Q: What does ωB97X-D3(BJ) give for gaseous SnH3(SiH3)⁻ (doublet, anion of: trihydrido(silyl)tin) (remark: the ion is at best metastable)?
A: The largest H-Sn-Si angle is 153 degrees.

Task: estimate the ωB97M-V//PBE0-D3(BJ) result for the gas-phase reaction Ta(NtBu)(NEt2)3 + HF → Ta(NtBu)F(NEt2)2 + HNEt2 (remark: not checked against measurements).
Answer: reaction enthalpy at 298 K -93.0 kJ/mol, Gibbs energy of reaction at 298 K and 1 bar -109 kJ/mol, Gibbs energy of reaction at 500 K and 1 bar -121 kJ/mol and Gibbs energy of reaction at 700 K and 1 bar -133 kJ/mol

Task: estimate the optB88-vdW//r²SCAN+rVV10 result for the reaction O-H* + MoO2Cl2 → O-MoO2Cl* + HCl at a full inhibitor layer of pinacolborane (bound by HBpin + H* → BC6H12O2* + H2; 2.8 per nm²) on amorphous SiO2 with 4.1 OH per nm² (1.45 nm² cell) (remark: not checked against measurements; one patch of a glass that a learned potential made; the reference layer relaxed to a lower form; the slab has a lower form).
Answer: transition-state energy (relative to the separated reactants) 1.14 eV, activation barrier (from the adsorbed state) 1.75 eV, reaction energy (from the separated reactants to the adsorbed products) 1.00 eV and reaction energy (from the separated reactants to the separated products) 0.94 eV

Task: estimate the r²SCAN+rVV10 result for the etch step *Zr + *OH + HF(g) → *Zr-F + H2O(g) (HF turning OH into H2O) on hydroxylated monoclinic ZrO2(-111), with 2.3 terminal OH, 2.3 bridging OH and 2.3 H2O per nm² (cell area 1.33 nm²).
Answer: change in the cell's outward dipole (after the step, with any gaseous product gone, from the surface before the step) -0.03 e Å

Q: What does r²SCAN+rVV10//rev-vdW-DF2 give for splitting of chemisorbed CCN into adsorbed C2 and a nitrogen adatom on Al-terminated θ-CuAl2(001) (remark: not checked against measurements)?
A: The reaction energy (each species adsorbed separately) is -0.10 eV.

Q: What does DFT (PBEsol) give for P21/c ZrO2 co-doped with 3.12% La and 3.12% Y on the cation sublattice, charge-compensated by vacancies on 1.56% of O sites (relaxed lattice parameters and positions (zero stress), one Zr30LaYO63 SQS, no configurational averaging) (remark: not checked against measurements)?
A: The shortest edge of the pseudocubic cell is 5.150 Å, the middle edge of the pseudocubic cell is 5.233 Å and the longest edge of the pseudocubic cell is 5.314 Å.

Q: What does r²SCAN+rVV10 give for CF3COOH adsorbed on a free monolayer of MoS2 (coverage 0.72 per nm², intact)?
A: The shortest nonbonded distance from adsorbate C to surface S is 3.22 Å, the largest change in C-F bond length on adsorption is 0.005 Å, the largest change in O-H bond length on adsorption is 0.003 Å and the largest change in C-O bond length on adsorption is -0.003 Å.

Q: What does PBE0-D3(BJ) give for the gas-phase reaction Mg(OiPr)2 + H2O → Mg(OH)(OiPr) + iPrOH (remark: not checked against measurements; the saddle lies below the separated products; the reactants first form a complex; the barrier from the reactants' complex may be much higher)?
A: The activation enthalpy at 298 K (one step, from separated reactants) is -88.9 kJ/mol and the activation entropy at 298 K and 1 bar (one step, from separated reactants) is -152 J/(mol K).

Task: estimate the r²SCAN-D4//ωB97X-D3(BJ) result for the formation of the C2H4⁺/Rh(CO)⁻ ion pair in electron collisions with free Rh(C2H4)(CO) molecules (remark: not checked against measurements).
Answer: thermochemical threshold energy at 0 K 10.38 eV

Task: estimate the r2SCAN meta-GGA result for an O atom (bonded to 1 Ga and 2 Zn; 3.36 Å from the defect) at an O vacancy holding two H (charge +2; as one H on metal and a hydroxyl; the missing O was bonded to 2 Ga and 1 Zn; nearest metals Ga at 1.7 Å, Ga at 1.9 Å, In at 4.0 Å, Ga at 4.0 Å and Zn at 4.2 Å) in low-density a-InGaZnO4 (ρ = 5.24 g/cm³) (remark: not checked against measurements; a learned potential made the glass; without the cell's charged background, about 0.2 eV higher per unit of positive charge; with the core hole its sign may differ).
Answer: initial-state O 1s binding-energy shift (relative to its element's mean in the defect-free film) -0.12 eV and initial-state O 1s binding-energy shift (relative to the same atom without the defect) 0.18 eV

Task: estimate the PBEsol ΔSCF on r²SCAN+rVV10 geometries result for a C atom (in C3H9Si; bonded to 3 H and Si; one of 3 alike) of the adsorbed product of the step O-H* + SiMe3(NMe2) → O-SiMe3* + HNMe2 on O-terminated TiN(111) (1 ML of O on the sites of the next N layer, with H on one third of the O atoms) (adsorbed at an areal density of 1.08/nm²) (remark: not checked against measurements; an idealized termination; the product may have lower forms; the hole is probably overscreened in this small cell).
Answer: core-level C 1s binding-energy shift (relative to C bonded to 3 H and Si in gaseous SiMe3(NMe2), after adding the adsorbate-free surface's work function) -1.78 eV

Task: estimate the optB86b-vdW on r²SCAN geometries result for the point defect Co_Ti in Ti5Si3 [P6_3/mcm, No. 193] (energetically preferred site among the inequivalent ones) (remark: not checked against measurements).
Answer: solution energy (against bulk Co and bulk Ti) 0.80 eV

Q: What does CCSD(T)//ωB97X-D3(BJ) give for the gas-phase dissociative electron attachment e⁻ + Si(vinyl)Cl2 → SiCl2 + C2H3⁻ (remark: not checked against measurements)?
A: The thermochemical threshold energy at 0 K is 1.68 eV.

Q: What does HSE06 (partly with r²SCAN force constants) + T-matrix and Boltzmann transport give for the point defect W_B in cubic BN (1 × 10²⁰ cm⁻³ neutral defects, each with 1 unpaired spin) (remark: the same calculation in r2SCAN missed its lab check; leaves out scattering by the defect's spin or reorientation; from a small supercell, whose images affect the defect strongly; the force constants are rough)?
A: The mean phonon-defect scattering rate from the force-constant change alone (3 THz) is 0.72 ns⁻¹, the mean phonon-defect scattering rate from the force-constant change alone (4 THz) is 2.9 ns⁻¹, the mean phonon-defect scattering rate from the force-constant change alone (6 THz) is 90 ns⁻¹, the mean phonon-defect scattering rate from the force-constant change alone (8 THz) is 170 ns⁻¹, the mean phonon-defect scattering rate from the force-constant change alone (12 THz) is 180 ns⁻¹ and the mean phonon-defect scattering rate from the force-constant change alone (16 THz) is 160 ns⁻¹.

Q: What does ωB97M-V//ωB97X-D3(BJ) give for the gas-phase dissociation Nb(NtBu)(OH)2⁺ → Nb(OH)2 + NtBu⁺ (rearranged) (remark: not checked against measurements)?
A: The dissociation energy at 0 K is 4.30 eV.

Q: What does ωB97M-V/SMD//B3LYP-D4 with no outer waters give for [Zr(OH)5(H2O)]- in aqueous media (six-coordinate, distorted octahedral, singlet spin state)?
A: The intrinsic atomic orbital charge on Zr is 1.66 e, the mean intrinsic atomic orbital charge per hydroxide ligand is -0.56 e, the intrinsic atomic orbital charge on the water ligand is 0.13 e and the intrinsic atomic orbital charge on the most positive H is 0.427 e.

Task: estimate the r²SCAN on r²SCAN+rVV10 geometries result for an F atom (bonded to Si of the surface; 2.0 Å below the adsorbate-free surface's top heavy atom) of reacted XeF2 (split into Xe (with no bond to the surface) and 2 × F (on Si)) on Si(100)-(2×1):Cl with Cl–Si–Si–Cl dimers (adsorbed at an areal density of 0.85/nm²) (remark: other products may be lower).
Answer: Bader charge of F (ground state) -0.89 e, Bader charge of F (with the core hole, counting its charge) -0.10 e and adsorbate's gain of Bader electrons with the core hole (which overstates the charge transfer) 0.20

Q: What does ωB97M-V/C-PCM//B3LYP-D4 give for the aqueous cleavage of the Zn-O bond of Zn(OH)(H2O)2-OZn(OH)(H2O)2 (a cluster model of an oxide of In, Ga, Zn or Sn, such as IGZO or ITO) by HO2⁻ (keeping its O-O bond) (3 further explicit waters, etchant at 1 mol/L, a path on which the metal first binds the new group) (remark: this method missed its lab check; the metal has fewer neighbors than in many solids, so may react far more easily than its film; the metal may hold too few waters; ωB97M-V's barriers on metals are below measured ones; forms with a further bridge, which can be much lower, were left out)?
A: The Gibbs energy barrier at 25 °C (largest rise from the reactants or any minimum reached first) is 30.2 kJ/mol and the log10 of the Eyring rate per bond in s⁻¹ (25 °C, 1 mol/L of etchant) is 7.5.

Task: estimate the HSE06 hybrid DFT result for V_Ge near the SiO2/Si0.75Ge0.25(001) interface with Si0.75Ge0.25 coherently strained to Si (d_int = 6.3 Å in Si0.75Ge0.25 (interface #1), 1NN shell: 1 Ge, 3 Si) (remark: one site in one model; shallow levels aren't counted; a nearby site is lower; a lower state of another sort isn't counted).
Answer: stable charge with the Fermi level at the VBM of Si0.75Ge0.25 0.00 e and stable charge with the Fermi level at the CBM of Si0.75Ge0.25 -2 e

Task: estimate the rev-vdW-DF2 result for one Ru dopant at a first-layer Rh lattice site of the Rh(111) slab (remark: this method missed its lab check on pure metals).
Answer: substitution energy (Ru taken from solid Ru, Rh returned to solid Rh) 0.29 eV and segregation energy (from the like site 4.3 Å deep, negative if this site is favored) 0.27 eV

Task: estimate the LAK on r²SCAN geometries result for an O atom (bonded to 2 In, 1 Ga and 1 Zn; 3.92 Å from the defect) at interstitial H (charge +1; as a hydroxyl; nearest metals Zn at 2.3 Å, In at 2.6 Å, In at 2.6 Å, Zn at 2.6 Å and In at 3.0 Å) in amorphous In-Ga-Zn oxide (In:Ga:Zn = 4:2:3) (remark: such values missed their lab check; a learned potential made the glass; the structure isn't a minimum in HSE06; includes a lasting rearrangement of the glass).
Answer: quadrupole coupling C_Q of ¹⁷O 3.14 MHz

Task: estimate the transition-state theory on ωB97M-V//PBE0-D3(BJ) result for the gas-phase reaction Ca(dmap)2 + H2O → Ca(OH)(dmap) + Hdmap (dmap: 1-dimethylamino-2-propoxo) (remark: not checked against measurements; the saddle lies below the separated products; the reactants first form a complex; the barrier from the reactants' complex may be much higher).
Answer: log10 of the rate per molecule in s⁻¹ under 100 Pa of the co-reactant (200 °C) 3.8, log10 of the rate per molecule in s⁻¹ under 100 Pa of the co-reactant (300 °C) 4.8 and log10 of the rate per molecule in s⁻¹ under 100 Pa of the co-reactant (400 °C) 5.4

Q: What does RPBE on PBEsol geometries give for substitutional S (Cu site) at the 1/2⟨110⟩ dislocation of edge character in Cu [Fm-3m, No. 225] (1/2⟨110⟩(111) slip system, dislocation line along ⟨112⟩, one defect every 8.7 Å along the dislocation) (remark: the same calculation in r2SCAN missed its lab check)?
A: The binding energy to the dislocation (positive if they attract) is 0.21 eV.

Task: estimate the LAK ΔSCF on r²SCAN geometries result for an N atom (bonded to 1 C at 1.34 Å and 4 Ti at 2.06 to 2.20 Å; bonded to the added C; in the electrode's outer plane) at C on O's site (0.8 Å outside the electrode's outer plane) in a stack of monoclinic ZrO2(010) between TiN(001) electrodes with 5.5 more O per nm² (remark: atoms' shifts narrowly missed their lab check; one small model of the interface; includes a wider rearrangement of the stack; atoms move off their sites).
Answer: core-level N 1s binding-energy shift (relative to the same atom without the defect) 1.26 eV

Q: What does ωB97M-V/SMD//B3LYP-D4 give for the aqueous cleavage of the Si-O bond of Si(OH)F2-OSi(OH)3 (a cluster model of SiO2) by HF2⁻ (3 further explicit waters, etchant at 1 mol/L, associative path) (remark: this method missed its lab check; the change with temperature is unreliable)?
A: The Gibbs energy barrier at 80 °C (largest rise from the reactants or any minimum reached first) is 46.0 kJ/mol and the log10 of the Eyring rate per bond in s⁻¹ (80 °C, 1 mol/L of etchant) is 6.1.

Q: What does optB88-vdW//rev-vdW-DF2 give for CH3* on W(110) (remark: the same calculation in rev-vdW-DF2 missed its lab check on binding energies)?
A: The harmonic free energy of adsorption at 10 Pa (200 °C) is -1.34 eV, the harmonic free energy of adsorption at 10 Pa (300 °C) is -1.09 eV and the harmonic free energy of adsorption at 10 Pa (400 °C) is -0.84 eV.

Q: What does HSE06 hybrid DFT give for the point defect As_i in Al2MgO4 spinel [Fd-3m, No. 227] (remark: a lower state may be missing; the guest may have taken a host atom's site; this method missed its lab check)?
A: The lowest stable charge is -3 e.

Task: estimate the rev-vdW-DF2//r²SCAN+rVV10 result for the reaction O-H* + Mo(NMe2)4 → O-Mo(NMe2)3* + HNMe2 (Mo(NMe2)4 = tetrakis(dimethylamido)molybdenum) at a full inhibitor layer of bis(dimethylamino)dimethylsilane (bound by SiMe2(NMe2)2 + H* → SiC4H12N* + C2H7N; 1.8 per nm²), less one molecule per cell, on OH-terminated amorphous Al2O3 (7.2 OH nm⁻²) (surface cell area 1.11 nm²) (remark: not checked against measurements; an unconfirmed saddle; its electronic state is in doubt; one patch of a glass that a learned potential made; the slab has a lower form).
Answer: activation barrier (from the adsorbed state) 0.54 eV

Task: estimate the r²SCAN+rVV10 result for one H2 molecule in amorphous Si36F8O68 representing fluorosilicate glass (SiOF) with 7 at.% F (transition-state structure in the ring of 11 Si and 11 O forming one cell's limiting constriction, whose centre lies 2.19 Å from the nearest atom of the undistorted network, shortest contact 2.29 Å from guest H to host O) (remark: the glass is a bond-switching model).
Answer: harmonic wavenumber of the guest with the glass held still (highest mode) 4420 cm-1, harmonic wavenumber of the guest with the glass held still (2nd highest mode) 620 cm-1, harmonic wavenumber of the guest with the glass held still (3rd highest mode) 470 cm-1, harmonic wavenumber of the guest with the glass held still (4th highest mode) 310 cm-1 and harmonic wavenumber of the guest with the glass held still (5th highest mode) 130 cm-1

Q: What does r²SCAN-D4//ωB97X-D3(BJ) give for the gas-phase dissociation Ti(MeCp)F3 → TiF3 + MeCp (remark: not checked against measurements)?
A: The bond dissociation energy at 0 K is 3.26 eV.

Q: What does a collision-limit estimate on CCSD(T)//PBE0-D3(BJ) give for the gas-phase reaction PMe2(OMe) → PMe2 + OMe (remark: not checked against measurements)?
A: The log10 of an upper bound on the high-pressure rate constant in s⁻¹ (200 °C) is -20.4, the log10 of an upper bound on the high-pressure rate constant in s⁻¹ (300 °C) is -13.6 and the log10 of an upper bound on the high-pressure rate constant in s⁻¹ (400 °C) is -8.9.

Q: What does r²SCAN + transition-state theory with an assumed prefactor give for AlRe2 [I4/mmm, No. 139] (off-stoichiometric, +0.2 at.% Al) (remark: this method missed its lab check on diffusion in compounds; the path's top is no true saddle, so the barrier is a little low; a lower path may exist)?
A: The Arrhenius activation energy at 300 °C of the net-transport (not tracer) diffusivity of whole formula units (in the basal plane) is 4.38 eV, the log10 of the net-transport (not tracer) diffusivity of whole formula units in cm²/s at 100 °C (in the basal plane) is -61.2, the log10 of the net-transport (not tracer) diffusivity of whole formula units in cm²/s at 300 °C (in the basal plane) is -40.6, the log10 of the net-transport (not tracer) diffusivity of whole formula units in cm²/s at 400 °C (in the basal plane) is -34.9, the prefactor of the net-transport (not tracer) diffusivity of whole formula units (in the basal plane) is 0.009 cm²/s and the activation volume of the net-transport (not tracer) diffusivity of whole formula units (in the basal plane) is 1.00 atomic volumes.